DFT results

Formula, Space group, Functional, Result
NbNi2TeSe2, P21/m, r2SCAN+rVV10, absorptive part of the interband relative permittivity at 0.5 eV 28; absorptive part of the interband relative permittivity at 0.75 eV 18; absorptive part of the interband relative permittivity at 1 eV 11; absorptive part of the interband relative permittivity at 1.25 eV 8.5; absorptive part of the interband relative permittivity at 1.5 eV 9.8; absorptive part of the interband relative permittivity at 2 eV 14
SrPd2Sn2, C2/m, r²SCAN, number of electrons in occupied 4d states per Pd atom 9.4; barycentre of the filled part of the Pd 4d band referenced to the Fermi energy -3.19 eV; number of electrons in occupied 5s states per Sn atom 1.5; barycentre of the filled part of the Sn 5s band referenced to the Fermi energy -7.49 eV; number of electrons in occupied 5p states per Sn atom 2.9; barycentre of the filled part of the Sn 5p band referenced to the Fermi energy -2.76 eV
La2Mo2O7, I41/a, r2SCAN+U, average QTAIM charge of La 2.16 e; average QTAIM charge of Mo 2.37 e; average QTAIM charge of O -1.29 e
Ag2Au, I4/mmm, r²SCAN, computed E_g (with SOC) 0.00 eV